Simulation summary

r²SCAN+rVV10 gives the reaction Si-H* + P(NMe2)3 → Si-P(NMe2)2* + HNMe2 (ligand exchange on a hydrogen-ended surface) on hydrogen-passivated Si(100)-2×1 surface with one H bonded to each dimer Si atom (1.18 nm² cell) a H-N distance at the transition state (a bond that the reaction forms) of 1.02 Å, a P-Si distance at the transition state (a bond that the reaction forms) of 2.77 Å, a Si-H distance at the transition state (a bond that the reaction breaks) of 2.60 Å and a P-N distance at the transition state (a bond that the reaction breaks) of 2.44 Å.